First-principles data

When Mn substituting for Nb (Mn_Nb) (6-fold site) in Nb2V2C3 (niobium vanadium carbide) in R3m (1 out of 8) is calculated with mBEEF (remark: doubtful: it includes the strain energy of another functional's geometry), the substitution energy is 2.5 eV.
When Pt substituting for Ti (PtTi) (3-fold site) in Ti3C2Si MAX phase (1 out of 24) is calculated with PET-OMat-S (machine-learned potential), the substitution energy is 2.7 eV.